The reaction In(CH3)3(g) → In(CH3)2* + CH3* (dissociative adsorption; In(CH3)2 goes to the As atom and CH3 to the Ga atom) at the two atoms of one dimer (bare Ga and bare As) on adsorbate-free GaAs(001) with the c(4×4)α structure (mid-block dimer, 1.28 nm² periodic cell) was studied in r²SCAN+rVV10, where its d_In-As (new bond, final state) equals 3.00 Å and its d_C-Ga (new bond, final state) equals 1.96 Å.